MnZn3O4 in P3m1, trigonal was studied in r2SCAN+U, where its density equals 5.37 g/cm³ and its energy above competing phases equals 10 meV/atom.
V2WC3 in P63/mmc was studied in r2SCAN, where its density equals 9.35 g/cm³, its energy above competing phases equals 40 meV/atom, its cohesive energy equals 7.12 eV/atom and its states at Fermi level equals 0.24 per eV per atom.
Within r2SCAN+rVV10, BiBa3N in R-3m, rhombohedral is found to have a density of 6.28 g/cm³, an energy above competing phases of 11 meV/atom and a cohesive energy of 3.88 eV/atom.
Mg2InGa4 in Imm2 was studied in r2SCAN, where its density equals 5.27 g/cm³, its energy above competing phases equals 19 meV/atom, its cohesive energy equals 2.57 eV/atom and its states at Fermi level equals 0.24 per eV per atom.
LaThRu2As2O2 in P4mm was studied in r2SCAN, where its density equals 8.98 g/cm³, its energy above competing phases equals -22 meV/atom, its cohesive energy equals 6.36 eV/atom and its states at Fermi level equals 0.21 per eV per atom.
Within r2SCAN, AlMg2F7 in P-1, triclinic is found to have a density of 3.27 g/cm³, an energy above competing phases of 30 meV/atom and a cohesive energy of 5.14 eV/atom.
Within r2SCAN, Re2YSiC in Cmcm, orthorhombic is found to have a density of 10.75 g/cm³, an energy above competing phases of -29 meV/atom, a cohesive energy of 6.84 eV/atom and a states at Fermi level of 0.43 per eV per atom.
Within r2SCAN, BeZn3Si2O8 in R3, rhombohedral is found to have a density of 4.08 g/cm³, an energy above competing phases of 5 meV/atom and a cohesive energy of 5.32 eV/atom.
Within r2SCAN, CmVO4 in P2_1/c, monoclinic is found to have a density of 7.60 g/cm³, an energy above competing phases of 43 meV/atom and a cohesive energy of 6.43 eV/atom.
Al2Ag5Ni in P4/mmm, tetragonal was studied in r2SCAN, where its density equals 8.69 g/cm³, its energy above competing phases equals 36 meV/atom, its cohesive energy equals 3.45 eV/atom and its states at Fermi level equals 0.28 per eV per atom.
KAsS2 in R-3, rhombohedral was studied in r2SCAN+rVV10, where its density equals 2.70 g/cm³, its energy above competing phases equals 35 meV/atom and its cohesive energy equals 3.28 eV/atom.
Within r2SCAN+rVV10, Ga2Sr8O in C2/m, monoclinic is found to have a density of 3.32 g/cm³, an energy above competing phases of 95 meV/atom, a cohesive energy of 2.87 eV/atom and a states at Fermi level of 0.49 per eV per atom.
Within r2SCAN, Ni3CaO5 in P2_1/m, monoclinic is found to have a density of 5.56 g/cm³, an energy above competing phases of 25 meV/atom, a cohesive energy of 4.94 eV/atom and a states at Fermi level of 0.12 per eV per atom.
Within r2SCAN+U, MnAgF6 in P-1, triclinic is found to have a density of 4.53 g/cm³ and an energy above competing phases of -54 meV/atom.
Within r2SCAN+rVV10, Bi2SnSb2 in P-3m1, trigonal (without spin polarization) is found to have a density of 8.08 g/cm³, a cohesive energy of 2.83 eV/atom and a states at Fermi level of 0.155 per eV per atom.
V2SrO6 in C2/m, monoclinic was studied in r2SCAN, where its density equals 3.43 g/cm³, its energy above competing phases equals 18 meV/atom and its cohesive energy equals 5.93 eV/atom.
Within r2SCAN+rVV10, BiY4Te4 in P-3m1, trigonal is found to have a density of 6.09 g/cm³, an energy above competing phases of 64 meV/atom, a cohesive energy of 4.83 eV/atom and a states at Fermi level of 0.18 per eV per atom.
Mo2In5S4 in R-3m, rhombohedral was studied in r2SCAN, where its density equals 5.98 g/cm³, its energy above competing phases equals 37 meV/atom, its cohesive energy equals 3.70 eV/atom and its states at Fermi level equals 0.31 per eV per atom.
Sn2CaTe3 in P-3m1, trigonal was studied in r2SCAN+rVV10, where its density equals 5.67 g/cm³ and its cohesive energy equals 3.57 eV/atom.
Zn4Be3Si3O13 in P-43n was studied in r2SCAN, where its density equals 3.88 g/cm³, its energy above competing phases equals 20 meV/atom and its cohesive energy equals 5.50 eV/atom.
Within r2SCAN, SnPbZn12Nd4Ge4 in Pmm2, orthorhombic is found to have a density of 7.62 g/cm³, an energy above competing phases of 58 meV/atom and a states at Fermi level of 0.15 per eV per atom.
Within r2SCAN+rVV10, SrY3Te4 in R3m is found to have a density of 5.82 g/cm³, an energy above competing phases of 49 meV/atom, a cohesive energy of 4.75 eV/atom and a states at Fermi level of 0.55 per eV per atom.
Within r2SCAN, Tc2CaGe2 in C2/m, monoclinic is found to have a density of 6.93 g/cm³, a cohesive energy of 4.82 eV/atom and a states at Fermi level of 0.574 per eV per atom.
Within r2SCAN, Hg2ScCa in Fm-3m, cubic is found to have a density of 8.55 g/cm³, an energy above competing phases of 46 meV/atom, a cohesive energy of 2.26 eV/atom and a states at Fermi level of 0.58 per eV per atom.
Cd9Nb7Zr2 in P4/mmm, tetragonal was studied in r2SCAN, where its density equals 8.33 g/cm³, its energy above competing phases equals 70 meV/atom, its cohesive energy equals 3.66 eV/atom and its states at Fermi level equals 0.83 per eV per atom.
Within r2SCAN, SnIn3MgYN6 in P3, trigonal is found to have a density of 6.08 g/cm³ and a cohesive energy of 4.24 eV/atom.
Mn2Ge3O8 in C2/m, monoclinic was studied in r2SCAN+U, where its density equals 5.43 g/cm³ and its energy above competing phases equals 4 meV/atom.
Within rev-vdW-DF2, 4Hb-TaS2 in P6_3/mmc, hexagonal is found to have a density of 7.15 g/cm³, an energy above competing phases of -6 meV/atom and a states at Fermi level of 0.53 per eV per atom. When TaS2 (trigonal) is measured, the density is 7.1 g/cm³ (powder, pyknometric).
Within r2SCAN+rVV10, CdSb2O4 in P2_1/m, monoclinic is found to have a density of 6.26 g/cm³ and a cohesive energy of 4.04 eV/atom.
Within r2SCAN, ZrGeO4 in I4_1/amd, tetragonal is found to have a density of 5.35 g/cm³, an energy above competing phases of 20 meV/atom and a cohesive energy of 6.27 eV/atom.
Se8S in C2, monoclinic was studied in r2SCAN, where its density equals 4.22 g/cm³, its energy above competing phases equals 9 meV/atom and its cohesive energy equals 2.57 eV/atom.
Within r2SCAN, wurtzite-derived BeCN2 is found to have a density of 3.32 g/cm³, an energy above competing phases of 127 meV/atom and a cohesive energy of 5.72 eV/atom.